When the (111) surface of L12 PdCu3 in Pm-3m (6.4 Å film) is calculated with PW91 (remark: doubtful: it includes the strain energy of another functional's geometry), the surface energy is 1.55 J/m2.
We ran AM05 on a (110) slab of CaSr in P4/mmm, #123 (t_film = 17.3 Å) and found that its surface energy is 0.43 J/m2.